compound, symmetry, system, functional, remark, result
diffusion of the Co vacancy in bulk fluorite CoSi2, -, -, DFT (r2SCAN), not checked against measurements, migration energy 2.63 eV
monoclinic ZrO2, -, "Ti_Zr center, charge +1, spin 1/2, about C1 symmetry, nucleus: Zr with 7 O at 2.04 to 2.26 Å, 2.26 Å from the atom with the most spin", PBEsol on HSE06 geometries, "hardly checked against measurements for such a metal; a lower, rearranged state exists; the isotropic part lacks core polarization", ⁹¹Zr dipolar hyperfine term T (A∥ = a_iso + 2T) 0.22 MHz
clean Ru(0001), -, "reaction Hf(NMe2)4 → C8H23HfN4* + H* (by C-H scission; Hf(NMe2)4 = tetrakis(dimethylamido)hafnium) at a full inhibitor layer of 2,2,6,6-tetramethyl-3,5-heptanedione (enol) (bound by Hthd → C11H19O2* + ½ H2; 1.9 per nm²), less one molecule per cell,, 1.57 nm² cell, gas at 10 Pa", transition-state theory on r²SCAN+rVV10, not checked against measurements; with estimated vibrations, "Arrhenius activation energy at 250 °C, relative to the adsorbed state 0.36 eV; log10 of the frequency factor for reaction of the adsorbed molecule in s⁻¹ at 250 °C 13.1; log10 of the surface reaction rate constant relative to the adsorbed state, k in s⁻¹, T = 250 °C 9.6; log10 of the rate constant of the reverse reaction in s⁻¹ at 250 °C 8.2; log10 of the reaction probability at 250 °C -1.7"
clean W(110), -, "reaction ZrCl4 → ZrCl3* + Cl* at a full inhibitor layer of butanethiol (bound by BuSH → C4H9* + S* + ½ H2; 2.7 per nm²), less one molecule per cell,, 1.48 nm² cell, gas at 10 Pa", transition-state theory on r²SCAN+rVV10, "not checked against measurements; no saddle was found; the product can fall back, so it assumes a further step that takes 1 s; the products lie above the transition state; with estimated vibrations", "lg(r_net / s⁻¹) per site, competing pathways excluded, T = 150 °C -1.6; lg(r_net / s⁻¹) per site, competing pathways excluded, T = 250 °C -1.3; lg(r_net / s⁻¹) per site, competing pathways excluded, T = 350 °C -1.1"
"Cr–Nb pair (neutral atoms, isolated)", -, "lowest electronic state found, spin-unrestricted", scalar-relativistic r²SCAN, -, ⟨S²⟩ value at R = 0.25 Å 0.76; ⟨S²⟩ value at R = 0.3 Å 3.76; ⟨S²⟩ value at R = 0.35 Å 3.76; ⟨S²⟩ value at R = 0.4 Å 3.76; ⟨S²⟩ value at R = 0.45 Å 3.76; ⟨S²⟩ value at R = 0.5 Å 0.79
O vacancy near the amorphous Al2O3/amorphous InGa3Zn2O8 interface, -, "2.4 Å into the amorphous InGa3Zn2O8 from interface 1, at a site bonded to 2 Ga + 2 Zn, Fermi level at the VBM of amorphous InGa3Zn2O8, against O2 molecules", DFT (r2SCAN), one site in one model; includes a wider rearrangement of the stack; not converged with the cell's size; not checked against measurements, defect formation energy in charge state +1 2.52 eV; defect formation energy in charge state 0 4.03 eV
a-In–Ga–Zn–O with cation ratio In:Ga:Zn = 2:2:1, -, metal with a share of the trapped electrons at interstitial H (charge -1; with two electrons trapped on metals), DFT (r2SCAN), such values missed their lab check; a learned potential made the glass; some sites may ionize in a larger cell; some sites aren't minima in HSE06; some sites include a lasting rearrangement of the glass; most sites are probably less stable than at charge +1, absolute ⁷¹Ga C_Q (highest of 10 sites where that metal is Ga) 33.5 MHz; site-to-site variation (1σ) in the magnitude of the ⁷¹Ga nuclear quadrupole coupling constant C_Q among 10 gallium sites 6.3 MHz
gas-phase reaction BMeF2 → BF2 + Me, -, -, a collision-limit estimate on ωB97M(2)//PBE0-D3(BJ), not checked against measurements, log10 of the upper limit to the high-pressure-limit rate constant (s⁻¹) at 200 °C -33.0; log10 of the upper limit to the high-pressure-limit rate constant (s⁻¹) at 300 °C -24.0; log10 of the upper limit to the high-pressure-limit rate constant (s⁻¹) at 400 °C -17.8
"SiMe3(NMe2) adsorbed on 4H-SiC(0001), with one H on each top Si atom", -, "coverage 1.02 per nm², intact", rev-vdW-DF2//r²SCAN+rVV10, not checked against measurements, binding energy to the surface (negative if bound) -0.42 eV
"O-covered Mo(110) (0.50 ML, threefold sites, 2×1)", -, "O atom (in C8H8O2Ru; bonded to C, and to 2 Mo of the surface) of reacted tricarbonyl(1,3-cyclohexadiene)ruthenium (split into C8H8O2Ru (on Mo and O) and CO (on Mo)), coverage 0.89 per nm²", r²SCAN on r²SCAN+rVV10 geometries, other products may be lower, ground-state q_Bader(O) -1.18 e; atoms-in-molecules (AIM) charge on O with the core vacancy present and its charge counted -0.77 e; core-hole-induced increase in the adsorbate's Bader electron count (overestimates CT) 0.86
H-saturated Si0.5Ge0.5(100)-(2×1) with one H per dimerized surface atom, -, "band of the Si-H stretch of SiH bonded to three Ge (mixed with the Si-H stretch of SiH bonded to two Ge and Si; one mode per cell), 1.2 nm² cell", r²SCAN+rVV10, one random arrangement of the alloy, "mean length of the bonds involved in the stretch 1.492 Å; interatomic force constant along the bond axis, from the Cartesian Hessian 16.3 eV/Å²; relative contribution of the named vibration to the band 60 %"
gaseous TiCl4(NH3), -, name: amminetetrachlorotitanium, ωB97M-V//ωB97X-D3(BJ), not checked against measurements; far from the other functionals, EA_ad 2.89 eV; vertical detachment energy (VDE) of the anion 3.30 eV
the reaction SiH3F* → SiH2F* + H* on Si/Ti-terminated Ti5Si3(0001), -, -, rev-vdW-DF2, not checked against measurements; the program warned about an electronic state, "reaction energy E_rxn, non-interacting separate adsorbates -0.95 eV"
InAl7N8, Cm, "B on N's site, an ordered alloy, on the 2a site with 4 Al neighbours at a mean 1.94 Å", hybrid DFT (HSE06), -, 300 K emission peak width (FWHM) for capture of a VBM hole by the -1 charge state 0.57 eV
gas-phase dissociative ionization e⁻ + MoO(Me-amd)2 → MoO(Me-amd)⁺ + Me-amd + 2 e⁻, -, "Me-amd: N,N'-dimethylacetamidinato", r²SCAN-D4//ωB97X-D3(BJ), not checked against measurements, thermodynamic threshold energy at 0 K 10.82 eV
"bare cubic TaN(100), distorted", -, "F atom (in CF2; bonded to C; one of 2 alike) of reacted CF4 (split into CF2 (on Ta) and 2 × F (on Ta)), coverage 0.65 per nm²", r²SCAN on r²SCAN+rVV10 geometries, "the thin slab distorts; the surface is metastable, as it has a lower form; other products may be lower", ground-state q_Bader(F) -0.67 e; atoms-in-molecules (AIM) charge on F with the core vacancy present and its charge counted 0.02 e; core-hole-induced increase in the adsorbate's Bader electron count (overestimates CT) 0.81
GaN, "P63mc, #186", "wurtzite structure, in shear on (0001) along [2-1-10], other stresses relaxed", DFT (r2SCAN), -, volume strain εV under 1.4% applied shear strain 0.0 %; volume strain εV under 3.5% applied shear strain 0.0 %; volume strain εV under 7% applied shear strain -0.1 %; volume strain εV under 10.5% applied shear strain -0.2 %; volume strain εV under 14% applied shear strain -0.4 %; volume strain εV under 17.5% applied shear strain -0.7 %
the asymmetric 60° grain boundary (-9 3 4)/(-5 -1 20) in C11b MoSi2, -, -, DFT (r2SCAN), not checked against measurements; a lower structure may exist, grain boundary energy 1.73 J/m^2
CH3F on am-HfO2 with a surface OH concentration of 6.7×10¹⁴ cm⁻², -, "coverage 0.84 per nm², intact", r²SCAN+rVV10, "one small patch, and a learned potential made the glass", surface deformation energy 0.09 eV; adsorbate contribution to the deformation energy 0.01 eV; interaction energy of adsorbate and substrate frozen in their adsorbed geometries -0.74 eV; nonlocal dispersion component of E_ads -0.23 eV; adsorption ΔZPE 0.04 eV; highest adsorbate harmonic frequency 3152 cm^-1
pseudomorphic Hf/W(100), -, -, r²SCAN+rVV10, this method missed its lab check on wetting; the slab's magnetism may be an artefact, "film growth energy per atom for ML 1 with unstrained bulk metal as the reference (negative sign = wetting) -1.69 eV; energy per atom to add ML 2, referenced to strain-free bulk metal 0.16 eV; energy per atom to add ML 3, referenced to strain-free bulk metal 0.11 eV; γ(1 ML/substrate) − γ(bare substrate), with μ_metal = E_bulk -2.72 J/m^2; energy released per atom on forming the first monolayer from free gas-phase atoms (positive if exothermic) 8.38 eV; energy cost per atom of placing the first monolayer in the second layer, with the substrate's top layer above it 2.02 eV"
gaseous tetraisopropoxozirconium (Zr(OiPr)4), -, "Zr atom (bonded to 4 O), isolated molecule", PBEsol ΔSCF on r²SCAN+rVV10 geometries, "its lab check passed, but lacked some of these elements; its calibration, in a metal, may not carry over; less sure for a transition metal in a compound", "Zr 3d5/2 binding energy (referenced to the vacuum level, calibrated to one measured line) 186.26 eV"
Al(111) with 0.9 F/nm² on the terrace, -, "etch step *AlF + *F → AlF2(g) (the Al is an adatom, and takes F from the terrace), 1.10 nm² cell", RPBE//r²SCAN+rVV10, not checked against measurements; the open-shell product is less sure; the saddle may be that of another motion, "overall activation energy with desorption included, taken as the largest climb from any state to a later one 1.70 eV"
cyclo[C(CH3)(SiH)CHCHCHCH] on the Si termination of PtSi(011) (axis setting b < a < c), -, -, rev-vdW-DF2, this method missed its lab check, "formation energy relative to CH4(g), SiH4(g) and H2(g) 4.69 eV"
the reaction CH3Cl* → CH3* + Cl* on N/Ti-terminated TiN(100), -, -, RPBE//rev-vdW-DF2, "a structure isn't fully relaxed; the reactant is unbound in this method, so this means little", energy barrier for the surface reaction from the adsorbed initial state 0.42 eV